Computed values

With r2SCAN+rVV10, we obtain for a (112̄0)-oriented surface of NaGeP (#186) (5.4 Å thick film) a surface formation energy of 0.63 J/m2.
With r2SCAN+rVV10, we obtain for a S_As center (site 1 of 4) in CdIn₄As₄Se (#160) (substitution level 1/16) (remark: doubtful) a substitution energy of -0.29 eV.
With DFT-HSE06, we obtain for a (0 0 1)-oriented surface of Hf₂TiC₂ (#12) (17.6 Å thick film) (remark: doubtful: it includes the strain energy of another functional's geometry) a surface formation energy of 2.20 J/m2.
Calculations on a (1 1 0)-oriented surface of Ti₂Pt₂GaSb (#122) (8.6 Å thick film) with DFT-PBEsol yield a work function Φ of 4.26 eV.
Calculations on a (112̄0)-oriented surface of In₄P₃Sb (#160) (4.3 Å thick film) with DFT-HSE06 yield a theoretical band-gap energy of 2.29 eV.
With DFT-r2SCAN, we obtain for a V_Li⁰ center in LiCu₃MnSe₄ (#215) (calculated in a cell of 36 atoms) a DOS within ~0.4 eV of EF of 0.514 states/eV per atom, a spin polarisation in the vicinity of the Fermi level of 59.70 %, a total magnetization of the cell of 11.01 Bohr magnetons and a maximum local spin moment of 3.645 Bohr magnetons.
With DFT-r2SCAN, we obtain for an O_N center (next to 2 In, 3 Sc and 1 Y) in Y₃Sc₂InN₆ (#8) (substitution level 1/12) a substitution energy of -2.74 eV.
Calculations on a (110) film of Nb3Au2 (about 10 Å thick, with Ti for the outermost Nb) with DFT-PBEsol yield a mean nearest-neighbor separation of 2.695 Å, a vertical height h between the lowest and highest atoms of 7.146 Å and a shortest interatomic distance between a substituted site and the remainder of the film of 2.673 Å.
Calculations on a S_N center (site 4 of 4) in Zr₈N₇ (#12) (substitution level 1/14) with DFT (LDA) yield a DOS within ~0.4 eV of EF of 0.380 states/eV per atom.
Calculations on Mg4Zn3CdS8 (P1) with SG4 (remark: doubtful: it includes the strain energy of another functional's geometry) yield a ΔH_mix relative to MgCdS₂ (Cm) and MgZnS₂ (Cm) of 2.247 meV/atom.
With r2SCAN+D3(BJ), we obtain for Br substituting for Se (site 2 of 3) in Re2SSe3 (P-1) (1 in 18) a substitution energy of 0.87 eV.
Calculations on a two-dimensional structure of Zr₃TiS₈ with rev-vdW-DF2 yield an E_vac − E_CBM of 5.74 eV.
With AM05, we obtain for a Zn_Cu center (site 2 of 2) in CuBiO₂ (#2) (substitution level 1/6) (remark: doubtful: it includes the strain energy of another functional's geometry) a substitution energy of 0.07 eV.
Calculations on PtAl₄Ge (#123) with DFT-PBEsol yield a V/N of 17.7 Å³/atom.
Calculations on a Pdᵢ⁰ center in SrPd₆In₆ (#12) (26-atom simulation cell, with respect to the elemental phases) with PET-OMat-S (machine-learned potential) yield an energy of formation of 0.67 eV.
With DFT-PBEsol, we obtain for a Mn_Co center (next to 4 Co and 4 Ir) in IrCo₂Ga (#216) (x_Mn = 25%) a DOS within ~0.4 eV of EF of 0.827 states/eV per atom, a spin polarisation in the vicinity of the Fermi level of -17.36 %, a total magnetization of the cell of 7.762 Bohr magnetons and a maximum local spin moment of 3.080 Bohr magnetons.
Calculations on a neutral Sn vacancy (next to 1 As, 2 S and 3 Te) in Sn4AsTe2S (P2/m) (32-atom cell, from the pure elements) with DFT-PBEsol yield an energy of formation of 0.85 eV.
With DFT-r2SCAN, we obtain for an In_Ti⁰ center (next to 2 In and 10 Ti) in Ti₅In (#189) (calculated in a cell of 36 atoms) a mean outward relaxation of the nearest neighbours around the defect of 0.044 Å and a displacement d_max of the most displaced host atom of 0.139 Å.
With r2SCAN+rVV10, we obtain for a (0 0 1)-oriented surface of Rb₂ZrCl₂I₄ (#12) (12.8 Å thick film) an E_vac − E_CBM of 3.51 eV.
Calculations on an Al_Ti⁰ center (3-fold site) in Ti₂MoAlC₂ (#186) (48-atom simulation cell, with respect to the elemental phases) with N12 (remark: doubtful: it includes the strain energy of another functional's geometry) yield an energy of formation of 1.80 eV.
With r2SCAN+D3(BJ), we obtain for a Ge_C center in MAX-phase Ti₂GaC (substitution level 1/8) a DOS within ~0.4 eV of EF of 0.392 states/eV per atom.
Calculations on SnGeSeTe (#6) with DFT (LDA) yield a theoretical band-gap energy of 0.00 eV.
Calculations on a (0 0 1)-oriented surface of VOF (#92) (4.6 Å thick film) with DFT-HSE06 yield a surface formation energy of 1.62 J/m2.
With DFT-PBEsol, we obtain for a V_Mn⁰ center (next to 3 Ge, 10 Mn and 2 Si) in Mn₁₀Ge₃Si₃ (#189) (calculated in a cell of 32 atoms) a DOS within ~0.4 eV of EF of 0.916 states/eV per atom, a spin polarisation in the vicinity of the Fermi level of 3.29 %, a total magnetization of the cell of 38.78 Bohr magnetons and a maximum local spin moment of 2.760 Bohr magnetons.
With r2SCANh, we obtain for vanadium at the silicon position in K2NiF4-type Ca₂SiO₄ (substitution level 1/9) a theoretical largest energy gap near the Fermi level of 2.255 eV, a theoretical energy separation between the highest filled and lowest empty states of 2.255 eV, a total magnetization of the cell of 1 Bohr magnetons and a maximum local spin moment of 0.831 Bohr magnetons.
With HSEsol, we obtain for a two-dimensional structure of HfSeTe (#11) (2 monolayers) (remark: doubtful: this k-mesh is coarse for a metal) an E_vac − E_CBM of 4.88 eV.
With DFT-HSE06, we obtain for a S_Si center in hexagonal WSi₂ (#180) (x_S = 16.7%) a theoretical energy separation between the highest filled and lowest empty states of 0.000 eV.
With DFT-PBEsol, we obtain for a (0 0 1)-oriented surface of Co₂Pd₃Ni₄ (#12) (16.5 Å thick film) a mean nearest-neighbor separation of 2.447 Å, a separation of the film's two opposite outermost atomic planes of 14.96 Å and a shortest interatomic contact of 2.337 Å.
With r2SCAN+D3(BJ), we obtain for a two-dimensional structure of TaMo₄S₁₀ (#8) (2 monolayers) an energy of cleavage of 0.50 J/m2.
With revTPSS, we obtain for HfTiN₂ (#141) a DOS within ~0.4 eV of EF of 0.393 states/eV per atom.
With DFT-r2SCAN, we obtain for YTaIr2Sb2 (Pmn21) a V/N of 21.5 Å³/atom.
With r2SCAN+D3(BJ), we obtain for a V_S⁰ center (site 1 of 5) in SnPt₄S₁₀ (#12) (30-atom simulation cell, with respect to the elemental phases) an energy of formation of 2.39 eV.